{"formula": "Hg3Cd8MoAsTe8Se3", "sg": "P1", "case": "(011) surface", "xc": "r2SCAN+rVV10", "surface energy [J/m2]": 0.34}
{"formula": "orthorhombic TiFeSb (101)", "sg": "Pnma", "xc": "DFT-r2SCAN", "surface energy [J/m2]": 0.98}
{"formula": "monoclinic PaOI3 (20-3)", "sg": "C2/m", "xc": "r2SCAN+rVV10", "surface energy [J/m2]": 0.12}
{"formula": "orthorhombic Pt5Ga3 (010)", "sg": "Pbam", "xc": "DFT-r2SCAN", "surface energy [J/m2]": 1.29}
{"formula": "hexagonal YAg3Si2O7 (10-11)", "sg": "P63/m", "xc": "DFT-r2SCAN", "remark": "perhaps lowered by a distortion", "surface energy [J/m2]": 1.26}
{"formula": "rhombohedral La2Pd6B (10-11)", "sg": "R-3m", "xc": "DFT-r2SCAN", "surface energy [J/m2]": 1.01}
{"formula": "tetragonal CuIn2Sn2 (310)", "sg": "P4bm", "xc": "DFT-r2SCAN", "surface energy [J/m2]": 0.47}
{"formula": "orthorhombic Ba2O(O2)", "sg": "Pbcn", "case": "(221) facet", "xc": "DFT-r2SCAN", "surface energy [J/m2]": 0.53}